Simulation summary

* K3TaNb2O9 (space group Amm2), (100) plane strained biaxially by +1.5%: DFT-PBEsol average electron effective mass 0.50 m_e
* AlInO3 (space group R3c): DFT (LDA) average electron effective mass 0.28 m_e